First-principles data

When a (010) slab of GaTaO4 [No. 65] (terminated by O over GaTaO2, from the bulk band edges) is calculated with r2SCAN meta-GGA, the conduction band minimum below the vacuum level is 5.0 eV.
When the (105) surface of Mg5Se4S [Immm] (ending in Mg5Se4S over Mg5Se4S) is calculated with r2SCAN meta-GGA, the Mg surface-atom displacement along the outward normal, referenced to the slab center is -0.14 Å, the Se surface-atom displacement along the outward normal, referenced to the slab center is 0.12 Å and the S surface-atom displacement along the outward normal, referenced to the slab center is -0.05 Å.
When a (01-12) slab of Cs2KVF6 [No. 166] (terminated by F over 2 Cs, from the bulk band edges) is calculated with HSE06 hybrid DFT, the conduction band minimum below the vacuum level is 1.1 eV.
We ran r2SCAN+rVV10 on a (010) slab of Ca2YGaTe5 [No. 36] (terminated by Te over Te) and found that its calculated surface electronic gap is 0.33 eV.